{"compound": "vacancy-compensated La-doped Pca2₁ HfO₂, La on 6.25% of cation sites and vacancies on 1.56% of O sites", "system": "coherent with the (111) plane of the polar phase at -3% biaxial strain, in its own most stable orientation, one SQS supercell (Hf₃₀La₂O₆₃)", "method": "r2SCAN+rVV10", "average Bader charge per La atom [e]": 2.14, "average Bader charge per Hf atom [e]": 2.71, "average Bader charge per O atom [e]": -1.36}